Simulation summary

[r2SCAN+rVV10] α-cristobalite SiO2(101) surface with 4.9 single silanol groups/nm², reaction Y-O-H* + Zr(NMe2)4 → Y-O-Zr(NMe2)3* + HNMe2 (next cycle's ligand exchange; following O-H* + YCp3 → O-Y(C5H5)2* + CpH and then O-Y(C5H5)2* + H2O → O-Y(C5H5)(OH)* + CpH and then O-Y(C5H5)(OH)* + H2O → O-Y(OH)2* + CpH; the grafted Y is bonded to three O and one OH of the surface), 1.63 nm² cell (remark: this method missed its lab check on barriers; a barrierless path may exist; a lower path may exist; a surface group had already gained or lost an atom, unlike in the equation; the starting fragment isn't quite the equation's): transition-state energy above the adsorbed reactants = 0.48 eV, saddle-point energy relative to the reactant asymptote = -1.56 eV, activation barrier for the reverse reaction, starting from the adsorbed products = 0.89 eV, overall barrier height including desorption, max(Ej − Ei) over all states i and later states j = 0.98 eV